Simulation summary

crystal & case & theory & remark & ¹⁷O quadrupolar coupling constant C_Q [MHz] \\
\hline
amorphous InGaZnO4 (cooled at 3 K/ps) & O atom (bonded to 1 In and 2 Ga; to 2 In and 2 Ga without the defect; 1.80 Å from the defect) at interstitial H (charge -1; as a hydroxyl; nearest metals Ga at 2.4 Å, Ga at 2.4 Å, In at 2.6 Å, In at 2.7 Å and In at 2.9 Å) & HSE06 on r2SCAN geometries & such values missed their lab check; a learned potential made the glass; metals trap two of the electrons, and in HSE06 such forms are almost never as stable as charge +1 & 3.50 \\